DFT results

HSE06 gives substitutional Se on the P site (site 1 of 2) in triclinic As3In6P2Sb (space group P1) (1 of 4 replaced) a theoretical electronic gap between occupied and empty levels of 0.000 eV.
PBEsol gives Ga substituting for As (8-fold site) in NbAs2 (space group C2/m) (1 in 24) a theoretical electronic gap between occupied and empty levels of 0.000 eV.
HSE06 gives tetragonal F6Fr2KNi (space group I4/mmm) a theoretical electronic gap between occupied and empty levels of 2.934 eV and a maximum spin magnetic moment on a single atom of 0.868 Bohr magnetons.
LC-ωPBE predicts that a neutral Cd vacancy (site 2 of 2) in Cd4HfSnO8 (space group P2/m) (28-atom cell) has a theoretical electronic gap between occupied and empty levels of 4.683 eV.